Computed values

- MoNbS4 (C2/m, #12), 2D sheet, 2-layer stack: PBE+D3(BJ) cleavage energy E_cl 0.58 J m⁻²
- ordered Ga0.5Al0.5Sb (R3m, #160), neutral Sb vacancy (V_Sb) (next to 3 Al and 1 Ga), 28-atom supercell: PBEsol avg. 1NN radial relaxation around the defect (+ outward, − inward) -0.428 Å, greatest distance moved by any host atom 0.481 Å
- ordered In0.5Al0.5P0.5As0.5 (R3m, #160), neutral native P interstitial (P_i), 28-atom supercell, -1.5% in-plane biaxial strain, (0001)-oriented in the ordered crystal's frame: PBEsol greatest distance moved by any host atom 1.143 Å
- ordered Hf0.25Zr0.25Ti0.5O2 (I-4, #82), neutral O vacancy (V_O) (site 2 of 2), 24-atom supercell: PBE greatest distance moved by any host atom 0.208 Å